Computed values

orthorhombic InAl4As3Sb2 in Imm2, (100) face, 8.4 Å slab
functional: DFT (PBEsol)
theoretical direct band gap: 1.012 eV

trigonal MgBe2N2 in P-3m1, (10-11) face, 6.8 Å slab
functional: DFT (r2SCAN)
theoretical direct band gap: 3.181 eV